First-principles data

According to r²SCAN+rVV10, alpha-NiMoO4 (space group C2/m) (+2.4% biaxial strain in the (001) plane, other dimensions held) (remark: doubtful) has a hole effective mass (harmonic mean over directions) of 2.727 m_0.
According to DFT (PBEsol), PuRhAl (space group P-62m) (remark: not the ground state) has a N(E) within ~0.2 eV of E_F of 2.583 states/eV per atom, a near-E_F spin polarization of 69.34 % and a highest spin magnetic moment among all atomic sites of 4.673 μ_B.
According to hybrid DFT (HSE06), ZnIn2PbAs4 (space group I-42m) has a formation enthalpy of -0.24 eV atom⁻¹.
According to DFT (r2SCAN), ordered Mg0.5Zn0.5O (space group P3m1) (-3% uniaxial strain along [11-20]) has an a of 3.265 Å, a c-axis length of 5.180 Å, a mass density of 4.315 g/cm^3, a mean distance to the closest neighbouring atom of 1.963 Å, a minimum first-shell distance around Mg of 1.952 Å and a maximum first-shell bond length around magnesium of 1.975 Å.
According to rev-vdW-DF2, PtSnMoSe6 (space group P3m1) has a N(E) within ~0.2 eV of E_F of 0.248 states/eV per atom.
According to DFT (PBEsol), LaLu2Ni4Zn2 (space group C2/m) has a N(E) within ~0.2 eV of E_F of 0.649 states/eV per atom.
According to DFT (r2SCAN), Cr2Ir (space group Cmcm) (+3% biaxial strain in the (001) plane) has a strain energy of 26.01 meV/atom and a mean biaxial stress (tension positive) of 10.62 GPa.
At the DFT (r2SCAN) level, Sc6MnTeSe (space group P-62m) shows a mean atomic volume of 21.4 Å^3/atom.